First-principles data

## amorphous InGaZnO₄ generated with a cooling rate of 3 K/ps, O atom (neighbours Ga at 1.87 Å (which has 4 O), Ga at 1.98 Å (5 O), In at 2.16 Å (5 O); 2.53 Å from the defect) at interstitial H (charge 0; as H on metal; nearest metals In at 2.0 Å, Ga at 2.1 Å, Ga at 2.7 Å, Ga at 2.7 Å and In at 2.8 Å)
LAK on r2SCAN geometries results
remark: a learned potential made the glass; the structure isn't a minimum in HSE06; this form is never the stable one in HSE06
net s spin on the atom (in its PAW sphere): 0.002 electrons
net p spin on the atom (in its PAW sphere): 0.080 electrons